Computed values

According to DD-RSH-CAM, Sr2SiGeH12 (R-3m) (under biaxial strain of -1.2% in the (0001) plane) has a calculated band gap of 2.7 eV.
At the HSEsol level, Sc4AuCu2Ga (R-3m) shows a calculated band gap of 0.0 eV.